{"compound": "Mg3ZnS4", "space_group": "P-43m, No. 215", "method": "hybrid DFT (HSE06)", "theoretical band gap [eV]": 4.10}
{"compound": "Pd11Ag24Te", "space_group": "Cm, No. 8", "method": "DFT (r2SCAN)", "volume [Å³/atom]": 16.7}
{"compound": "Zr6TaAlC8", "space_group": "Fm-3m, No. 225", "method": "DFT (r2SCAN)", "volume [Å³/atom]": 12.5}
{"compound": "Na2Ho3Ir4Sn4Si6", "space_group": "P4/mbm, No. 127", "method": "DFT (PBEsol)", "volume [Å³/atom]": 19.6}